SrZnF4 [I41/a] by r²SCAN → net moment 0.00 μB/atom
orthorhombic V-W-Ir-Ga compound VW₂Ir₄Ga [Pmm2, #25] by r²SCAN → energy of formation -0.33 eV/atom